| formula | case | functional | remark | result |
|---|---|---|---|---|
| bare W(110) surface | reaction Mo(C6H6)2 → C12H11Mo* + H* (by C-H scission) at a full inhibitor layer of butanethiol (bound by BuSH → C4H9S* + ½ H2; 6.1 per nm²), cell footprint 1.48 nm² | r2SCAN+rVV10 | not checked against measurements; a structure isn't fully relaxed; from a constrained structure, not a true saddle; the inhibitors move aside, over an unknown barrier | transition-state energy (relative to the separated reactants) 6.13 eV; shift of the transition-state energy by the inhibitor (inhibited less uninhibited surface, each at its best site) 9.97 eV |
| amorphous SiO2 with 4.1 OH per nm² | reaction O-[C3H9Si]* + Cu(dmap)2 → O-Cu(dmap)* + [C3H9Si]dmap (Cu(dmap)2 = bis(1-dimethylamino-2-propoxo)copper) at a full inhibitor layer of (dimethylamino)trimethylsilane (bound by SiMe3(NMe2) + H* → SiC3H9* + C2H7N; 2.8 per nm²), less one molecule per cell,, 1.45 nm² cell | rev-vdW-DF2//r2SCAN+rVV10 | not checked against measurements; an unconfirmed saddle; one patch of a glass that a learned potential made; the slab has a lower form | transition-state energy (relative to the separated reactants) 1.26 eV; activation barrier (from the adsorbed state) 2.23 eV |
| bare Cu(111) | reaction [CH3O3S]* + Ru(tmm)(CO)3 → [CH3O3S]Ru(tmm)(CO)2* + CO (Ru(tmm)(CO)3 = tricarbonyl(trimethylenemethane)ruthenium) at a full inhibitor layer of methanesulfonic acid (bound by MeSO3H → CH3SO3* + ½ H2; 5.4 per nm²), 1.48 nm² cell, gas at 10 Pa | transition-state theory on optB88-vdW//r2SCAN+rVV10 | not checked against measurements; an unconfirmed saddle; the reference layer relaxed to a lower form; with estimated vibrations | log10 of the rate constant of the reaction from the adsorbed state in s⁻¹ (250 °C) -4.7; log10 of the reaction probability per collision (250 °C) -17.6 |
| amorphous HfO2 with 6.7×10¹⁴ OH/cm² | reaction O-[C3H9Si]* + HfCpCl3 → O-Hf(C5H5)Cl2* + [C3H9Si]Cl (HfCpCl3 = trichloro(cyclopentadienyl)hafnium) at a full inhibitor layer of (dimethylamino)trimethylsilane (bound by SiMe3(NMe2) + H* → SiC3H9* + C2H7N; 2.5 per nm²), surface cell area 1.19 nm², p = 10 Pa | transition-state theory on HSE06-D3(BJ)//r2SCAN+rVV10 | not checked against measurements; one patch of a glass that a learned potential made; with estimated vibrations | log10 of the net rate per site in s⁻¹, ignoring competing reactions (150 °C) -21.2; log10 of the net rate per site in s⁻¹, ignoring competing reactions (250 °C) -17.8; log10 of the net rate per site in s⁻¹, ignoring competing reactions (350 °C) -15.4 |
| bare Ru(0001) surface | tetrakis(dimethylamido)hafnium adsorbed on a full inhibitor layer of p-toluidine (bound by toluidine → C7H8N* + ½ H2; 1.9 per nm²), cell footprint 1.57 nm² | transition-state theory on rev-vdW-DF2//r2SCAN+rVV10 | not checked against measurements; with estimated vibrations | log10 of the rate constant of molecular desorption in s⁻¹ (150 °C) 11.9 |
| clean TiN (100) facet | reaction [C2H5S2]* + Ru(tmm)(CO)3 → [C2H5S2]Ru(tmm)(CO)2* + CO (Ru(tmm)(CO)3 = tricarbonyl(trimethylenemethane)ruthenium) at a full inhibitor layer of 1,2-ethanedithiol (bound by ethanedithiol → C2H5S2* + ½ H2; 3.4 per nm²), cell footprint 1.78 nm² | r2SCAN+rVV10 | an unconfirmed saddle; its electronic state is in doubt; the reference layer relaxed to a lower form | reacting Ru-S distance at the transition state 3.71 Å; reacting Ru-C distance at the transition state 2.95 Å |
| amorphous Al2O3 with 7.2×10¹⁴ OH/cm² | reaction [C8H18O3P]H* + MoCl5 → [C8H18O3P]MoCl4* + HCl at a full inhibitor layer of octylphosphonic acid (bound by OctPO3H2 → OctPO3H2*; 4.5 per nm²), surface cell area 1.11 nm², p = 10 Pa | transition-state theory on r2SCAN+rVV10 | not checked against measurements; a chelated product may be lower; from a constrained structure, not a true saddle; one patch of a glass that a learned potential made; the reference layer relaxed to a lower form; the slab has a lower form; with estimated vibrations | log10 of the net rate per site in s⁻¹, ignoring competing reactions (250 °C) -23.1; log10 of the net rate per site in s⁻¹, ignoring competing reactions (400 °C) -18.5; log10 of the net rate per site in s⁻¹, ignoring competing reactions (550 °C) -15.5 |
| bare Mo(110) surface | reaction MoF6 → MoF5* + F* at a full inhibitor layer of butanal (bound by butanal → C4H7O* + ½ H2; 5.9 per nm²), less one molecule per cell,, cell footprint 1.54 nm² | rev-vdW-DF2//r2SCAN+rVV10 | not checked against measurements; other bonds change too; the inhibitors move aside, over an unknown barrier; the top may be a constrained point on the way into the layer | transition-state energy (relative to the separated reactants) -0.78 eV; shift of the transition-state energy by the inhibitor (inhibited less uninhibited surface, each at its best site) 1.76 eV |